compound  symmetry  case  functional  remark  result
tetragonal La₄Ge₂As  I-42d, tetragonal  Sb at the As position, sublattice concentration 1/4  r²SCAN  -  N(E) within ~0.4 eV of EF 0.713 states/eV per atom
tetragonal TiAu₂Al  P4/mmm, tetragonal  (110) surface plane, film thickness 4.3 Å  LDA  -  largest single-site spin moment (m_max) 0.834 Bohr magnetons
trigonal IrGe₄  P3₁21, trigonal  Ta at the Ge position (site 2 of 3), sublattice concentration 1/24  r²SCAN  -  lattice parameter a 6.198 Å; lattice parameter c 7.877 Å; average of the 4 shortest interatomic distances from the doping site 2.601 Å; ΔV/V (per-atom volumes) 0.004 %
monoclinic WPdAu₃  Cm, monoclinic  -  r²SCAN  -  reflectivity at 589 nm 54.75 %; refractive index n (λ = 589 nm) 4.113; imaginary refractive index (589 nm) 3.196; refractive index n (λ = 193 nm) 1.409; imaginary refractive index (193 nm) 2.017
rhombohedral Fe₄CoGe₂  R-3m, rhombohedral  Au at the Fe position (next to 3 Co, 7 Fe and 4 Ge), sublattice concentration 1/16  r²SCAN  -  lattice parameter a 4.079 Å; lattice parameter c 18.05 Å; average of the 14 shortest interatomic distances from the doping site 2.755 Å; ΔV/V (per-atom volumes) 2.113 %
hexagonal TiMoB₄  P6/mmm, hexagonal  -  r2SCAN-L  -  N(E) within ~0.4 eV of EF 0.367 states/eV per atom
monoclinic ScAg₃As₂O₇N  Cm, monoclinic  near pair  MACE-MPA-0 (machine-learned potential)  -  E(pair) − E(isolated defects) -0.467 eV
Hf₂PtS₃Se₃  -  free-standing 2D crystal  HSE06  -  electron affinity (EA) 4.53 eV
CsCl-type CoSi  Pm-3m  Al substituting for Co, 1 in 16  r²SCAN  -  ΔE_sub 3.58 eV
orthorhombic SiS  Cmc2₁, orthorhombic  free-standing 2D crystal, 4-layer  MS-B86bl  doubtful: the cells may differ in a second way, such as a distortion that only some of them made, so their differences needn't come from the stated change  IP 4.95 eV
monoclinic Na₂TiO₃  C2/c, monoclinic  (001) surface plane, film thickness 10.0 Å  HSE06  -  mean nearest-neighbor separation 1.947 Å; distance between the top and bottom atomic planes of the slab 9.680 Å; closest atom–atom distance 1.729 Å
orthorhombic Au₂GaSn₂  Cmc2₁, orthorhombic  -  MACE-MPA-0 (machine-learned potential)  -  volume 25.2 Å³ per atom